compound	space group	case	method	remark	result
Pca2_1 ZrO2 (111) slab in vacuum (4 cation layers)	-	polar axis c, with 1 × (OH⁻ added on the positive face and H⁺ added on the negative face) per 46 Å² cell	r²SCAN+rVV10	not checked against measurements; sensitive to the arrangement of H; the k-mesh can miss a band edge	electron affinity (from the bulk band edge, polarization's positive face) 2.49 eV; electron affinity (from the bulk band edge, polarization's negative face) 2.15 eV
La-doped ferroelectric orthorhombic HfO2 (Pca2_1) with 12.5% of the cations substituted, the dopants clustered on neighboring sites and charge-compensating vacancies on 3.12% of the O sites	-	stress-free, Hf28La4O62 cell	r²SCAN+rVV10	the polar phase is strongly distorted	effective coordination number of La 6.5; mean bond length of La 2.403 Å; effective coordination number of Hf 6.4; mean bond length of Hf 2.126 Å; effective coordination number of O 3.2; mean bond length of O 2.138 Å
O vacancy with added N near the amorphous HfO2/amorphous InGaZn4O7 interface	-	1.8 Å into the amorphous InGaZn4O7 from interface 1	r2SCAN	one site in one model; a metastable level in HSE06; the glass itself may hold the carrier; includes a wider rearrangement of the stack; its depth differs with its charge; the same calculation in HSE06 missed its lab check	transition level above valence band of amorphous InGaZn4O7 (+2/+1) 1.23 eV; transition level above valence band of amorphous InGaZn4O7 (+1/0) 1.16 eV
clean GaN (11-20) facet	-	neutral Zn atom on Ga's site, 1.14 nm² cell	r²SCAN+rVV10	-	Bader charge of the Zn atom (in the top atomic layer) 1.12 e; Bader charge of the Zn atom (in the second atomic layer) 1.15 e; Bader charge of the Zn atom (in the third atomic layer) 1.13 e; Bader charge of the Zn atom (in the fourth atomic layer) 1.14 e; Bader charge of the Zn atom (in the fifth atomic layer) 1.14 e
amorphous In-Ga mixed oxide with a molar In-to-Ga ratio of 1:2	-	O atom (bonded to 1 In and 2 Ga; 3.94 Å from the defect) at interstitial H (charge +1; as a hydroxyl; nearest metals Ga at 2.3 Å, In at 2.5 Å, Ga at 2.7 Å, Ga at 2.8 Å and In at 3.1 Å)	r2SCAN	not checked against measurements; a learned potential made the glass; without the cell's charged background, about 0.2 eV higher per unit of positive charge; with the core hole its sign may differ	initial-state O 1s binding-energy shift (relative to its element's mean in the defect-free film) 0.40 eV; initial-state O 1s binding-energy shift (relative to the same atom without the defect) -0.09 eV
bixbyite indium oxide	-	Mn dopant on an In site, charge 0, spin 2, on the In site with 6 O at a mean 2.19 Å, about C2 symmetry, nucleus: Mn with 6 O at 1.93 to 2.30 Å, part of the defect and with the most spin	HSE06	transition-metal guests' couplings missed their lab check; the orbital term is left out, and may be large	principal ⁵⁵Mn hyperfine value (smallest in size) -43.1 MHz; principal ⁵⁵Mn hyperfine value (middle in size) -129 MHz; principal ⁵⁵Mn hyperfine value (largest in size) -130 MHz; core-polarization part of the isotropic ⁵⁵Mn hyperfine coupling -250 MHz
amorphous Si3N4 with 4.3 NH2 and 4.3 NH per nm²	-	S atom (in CH3O3S; bonded to 3 O and C) of reacted MeSO3H (split into CH3O3S (on Si) and H (on N)), coverage 0.86 per nm²	HSE06 ΔSCF on r²SCAN+rVV10 geometries	not checked against measurements; one small patch, and a learned potential made the glass; the surface is metastable, as it has a lower form; other products may be lower	core-level S 2p3/2 binding-energy shift (relative to S bonded to 3 O and C in gaseous MeSO3H) -1.65 eV
reaction acac* → CH3C(O)CHC(CH2)O* + H* on Si-terminated NiSi2(111)	-	acac: acetylacetonate	harmonic transition-state theory on optB88-vdW//rev-vdW-DF2	the same calculation in rev-vdW-DF2 missed its lab check on barriers	log10 of the forward rate constant in s⁻¹ (200 °C) 7.4; log10 of the forward rate constant in s⁻¹ (300 °C) 8.2; log10 of the forward rate constant in s⁻¹ (400 °C) 8.7; log10 of the backward rate constant in s⁻¹ (300 °C, per site at unit coverages) 7.8
amorphous In-Ga mixed oxide with a molar In-to-Ga ratio of 3:1	-	In atom (bonded to 5 O; 2.70 Å from the defect) at interstitial H (charge -1; as a hydroxyl; nearest metals In at 2.7 Å, In at 2.7 Å, In at 2.7 Å, In at 2.8 Å and In at 2.9 Å)	r2SCAN	such values missed their lab check, which had only other elements; a learned potential made the glass; it may ionize in a larger cell; metals trap two of the electrons, and in HSE06 such forms are almost never as stable as charge +1	quadrupole coupling C_Q of ¹¹⁵In -334 MHz; field-gradient asymmetry η 0.84
amorphous In-Ga-Zn oxide (In:Ga:Zn = 1:1:4)	-	random O atom, defect-free	LAK with a full core hole on r²SCAN geometries	such values missed their lab check; a learned potential made the glass	onset of the O K-edge absorption (where the cross-section reaches 0.25 Mb, with 1 eV broadening, calibrated to ZnO's measured peak, mean over the 4 sites where it's bonded to 1 In, 1 Ga and 1 Zn) 531.78 eV; onset of the O K-edge absorption (where the cross-section reaches 0.25 Mb, with 1 eV broadening, calibrated to ZnO's measured peak, mean over the 4 sites where it's bonded to 1 In and 3 Zn) 531.99 eV; onset of the O K-edge absorption (where the cross-section reaches 0.25 Mb, with 1 eV broadening, calibrated to ZnO's measured peak, mean over the 4 sites where it's bonded to 4 Zn) 532.12 eV; centroid of the O K-edge absorption (over 528 to 548 eV, with 1 eV broadening, calibrated to ZnO's measured peak, mean over 32 sites) 538.51 eV; centroid of the O K-edge absorption (over 528 to 548 eV, with 1 eV broadening, calibrated to ZnO's measured peak, lowest of 32 sites) 537.53 eV; centroid of the O K-edge absorption (over 528 to 548 eV, with 1 eV broadening, calibrated to ZnO's measured peak, highest of 32 sites) 538.96 eV
gas-phase protolysis RhCp(CO)2 + N2H4 → Rh(NH2NH)(CO)2 + CpH	-	-	ωB97X-D3(BJ)	-	Rh-N distance (new bond in the first product) 2.01 Å; Rh-N Mayer bond order (new bond in the first product) 1.17; Hirshfeld charge on the Rh in the first product 0.15 e; H-C distance (new bond in the second product) 1.11 Å; H-C Mayer bond order (new bond in the second product) 0.92
amorphous In-Ga-Zn-O (In:Ga:Zn = 2:2:1)	-	O atom (bonded to 3 Ga; 3.52 Å from the defect) at interstitial H (charge -1; as a hydroxyl; nearest metals Ga at 2.3 Å, In at 2.5 Å, In at 2.7 Å, In at 2.9 Å and Zn at 3.2 Å)	r2SCAN	not checked against measurements; a learned potential made the glass; metals trap two of the electrons, and in HSE06 such forms are almost never as stable as charge +1; without the cell's charged background, about 0.2 eV higher per unit of positive charge; with the core hole its sign may differ	initial-state O 1s binding-energy shift (relative to its element's mean in the defect-free film) 0.45 eV; initial-state O 1s binding-energy shift (relative to the same atom without the defect) 0.02 eV
the gas-phase dissociation (CH2SiH2)2 → C2H7Si2 (SMILES [CH]1[SiH2]C[SiH2]1) + H	-	parent molecule: 1,3-disilacyclobutane	PBE0-D3(BJ)//ωB97X-D3(BJ)	not checked against measurements	bond dissociation energy at 0 K 4.05 eV
dissociation step *CHCHCCCHC → *CHCHC + *CCHC on the (211) facet of Ir	-	-	rev-vdW-DF2	-	C-C distance in the transition state (breaking bond) 2.09 Å; magnitude of the transition state's imaginary frequency (rigid slab) 359 cm-1; net Bader charge on the adsorbate in the transition state -0.97 e; zero-point correction to the forward barrier -0.05 eV
rhombohedral lanthanum aluminate	R-3c, #167	N dopant on an O site complexed with the O vacancy, in the lowest form on its migration path	HSE06	rough, as the host's stress is far from linear; a rival form or path lies close; not checked against measurements	lowest principal value of the elastic dipole (positive if it expands the crystal) (charge +1, Fermi level at the valence band top) -1.8 eV; middle principal value of the elastic dipole (positive if it expands the crystal) (charge +1, Fermi level at the valence band top) 2.8 eV; highest principal value of the elastic dipole (positive if it expands the crystal) (charge +1, Fermi level at the valence band top) 4.9 eV
water attack on SiH3-Br with Si–Br bond rupture in aqueous media	-	3 further explicit waters, in pure water, associative path	PBE0-D3(BJ)/SMD//B3LYP-D4	this method missed its lab check; rough, as its top isn't a saddle	Gibbs energy barrier at 25 °C (largest rise from the reactants or any minimum reached first) 19.8 kJ/mol; log10 of the Eyring rate per bond in s⁻¹ (25 °C, in pure water) 9.3
pair of neutral Ne and Sc atoms in vacuum	-	lowest electronic state found	scalar-relativistic r²SCAN	-	energy of the next electron configuration found above the lowest (0.2 Å apart) 0.94 eV; energy of the next electron configuration found above the lowest (0.45 Å apart) 0.47 eV; energy of the next electron configuration found above the lowest (0.5 Å apart) 0.51 eV; energy of the next electron configuration found above the lowest (0.6 Å apart) 0.83 eV; energy of the next electron configuration found above the lowest (0.7 Å apart) 0.75 eV; energy of the next electron configuration found above the lowest (0.8 Å apart) 0.33 eV
reaction CH* → C* + H* on Si-terminated TiSi(210) (axes b < c < a)	-	-	rev-vdW-DF2	-	C-H distance in the transition state (breaking bond) 1.68 Å; magnitude of the transition state's imaginary frequency (rigid slab) 1118 cm-1; net Bader charge on the adsorbate in the transition state -1.70 e; zero-point correction to the forward barrier -0.13 eV
InGaZnO4 in a low-density amorphous state at 5.53 g/cm³	-	O atom (bonded to 1 In, 1 Ga and 2 Zn at 1.87 to 2.14 Å), defect-free, quenched sample 8	LAK on r²SCAN geometries	such values missed their lab check; a learned potential made the glass	quadrupole coupling C_Q of ¹⁷O 2.92 MHz
Σ75 (7-51)[11-2] symmetric tilt grain boundary in CsCl-type RuAl	-	-	LDA + Landauer transport	the same calculation in r2SCAN missed its lab check on pure metals' clean boundaries; its magnetic state is unsure	specific resistance 0.991 fΩ m²; mean electron reflection probability 57.5 %; Landauer conductance per area 0.5796 ×10¹⁵ S/m²
amorphous HfO2 with 6.7 OH/nm²	-	reaction [I]* + HfCp(NMe2)3 → NMe2* + [I]Hf(C5H5)(NMe2)2 (HfCp(NMe2)3 = (cyclopentadienyl)tris(dimethylamido)hafnium) at a full inhibitor layer of iodoethane (bound by EtI → C2H5* + I*; 1.7 per nm²), less one molecule per cell,, 1.19 nm² cell	HSE06-D3(BJ)//r²SCAN+rVV10	not checked against measurements; one patch of a glass that a learned potential made; other bonds change too	reaction energy (from the separated reactants to the separated products) -0.54 eV
gas-phase reaction Ti(CH2tBu)(NMe2)3 → Ti(NMe2)3 + CH2tBu	-	-	a collision-limit estimate on PBE0-D3(BJ)	not checked against measurements	log10 of an upper bound on the high-pressure rate constant in s⁻¹ (200 °C) -6.4; log10 of an upper bound on the high-pressure rate constant in s⁻¹ (300 °C) -1.7; log10 of an upper bound on the high-pressure rate constant in s⁻¹ (400 °C) 1.6
zinc-blende AlP	F-43m	Ta on Al's site, with the pure elements as reservoirs	HSE06	a hybrid suits this metal reservoir poorly; not checked against measurements	formation energy with Fermi level in mid gap 2.42 eV; most stable charge with Fermi level in mid gap 1 e; formation energy with Fermi level at valence band top (charge +2) 0.59 eV; formation energy with Fermi level at valence band top (charge +1) 1.28 eV; formation energy with Fermi level at valence band top (charge 0) 2.60 eV
tetragonal (P42/nmc) HfO2:Fe with Fe at a cation-site fraction of 12.5% and compensating V_O at an O-site fraction of 3.12%	-	stress-free, one quasi-random Hf28Fe4O62 cell	r²SCAN+rVV10	not checked against measurements; the tetragonal cell is distorted, and is tetragonal only on average	shortest edge of the pseudocubic cell 5.037 Å; middle edge of the pseudocubic cell 5.074 Å; longest edge of the pseudocubic cell 5.109 Å